First-principles data

r2SCAN+rVV10 gives Li3ZnInSi2 in P63mc, no. 186 a density of 3.46 g/cc, a formation energy with respect to competing phases of 60 meV atom⁻¹ and a cohesive energy of 2.91 eV atom⁻¹.

DFT (r2SCAN) gives NaAl(CO3)2 in R-3c, no. 167 a density of 2.88 g/cc and a cohesive energy of 5.78 eV atom⁻¹.

DFT (PBE) predicts that MgAu in Fd-3m, no. 227 has a density of 10.10 g/cc, a formation energy with respect to competing phases of 182 meV atom⁻¹, a cohesive energy of 2.70 eV atom⁻¹ and a total density of states (TDOS) at E_F of 0.28 per eV per atom.

DFT (r2SCAN) predicts that RbAlMo2O8 in P-3 has a density of 3.63 g/cc, a formation energy with respect to competing phases of -20 meV atom⁻¹ and a cohesive energy of 5.64 eV atom⁻¹.

DFT (r2SCAN) gives NaBa2CuO4 in P4/mmm a density of 5.54 g/cc, a formation energy with respect to competing phases of 28 meV atom⁻¹ and a cohesive energy of 4.54 eV atom⁻¹.

r2SCAN+rVV10 gives Th3U2Pd2Pt13 in C2/m, no. 12 a density of 17.91 g/cc, a formation energy with respect to competing phases of 9 meV atom⁻¹, a cohesive energy of 6.98 eV atom⁻¹ and a total density of states (TDOS) at E_F of 0.48 per eV per atom.

DFT (r2SCAN) gives ZrTa2V6 in I41/amd a density of 9.10 g/cc, a formation energy with respect to competing phases of 59 meV atom⁻¹, a cohesive energy of 5.55 eV atom⁻¹ and a total density of states (TDOS) at E_F of 1.73 per eV per atom.

DFT (r2SCAN) gives YFe4B8 in Fmmm, no. 69 a density of 5.51 g/cc, a formation energy with respect to competing phases of 412 meV atom⁻¹, a cohesive energy of 5.57 eV atom⁻¹ and a total density of states (TDOS) at E_F of 0.26 per eV per atom.

DFT (r2SCAN) predicts that Ag3CuF6 in Fm-3m has a density of 5.99 g/cc, a formation energy with respect to competing phases of 79 meV atom⁻¹ and a cohesive energy of 3.14 eV atom⁻¹.

r2SCAN+rVV10 predicts that ZrTiN2I2 in Pmm2 has a density of 5.17 g/cc and a cohesive energy of 5.40 eV atom⁻¹.

DFT (PBE) predicts that ScBC3 in Pmc21, no. 26 has a density of 3.42 g/cc, a cohesive energy of 7.04 eV atom⁻¹ and a total density of states (TDOS) at E_F of 0.16 per eV per atom.

DFT (r2SCAN) predicts that hexagonal sodium antimonide has a density of 2.72 g/cc, a formation energy with respect to competing phases of -88 meV atom⁻¹ and a cohesive energy of 2.02 eV atom⁻¹. When it is measured, the density is 2.67 g/cm³ (hexagonal, calculated from crystal structure).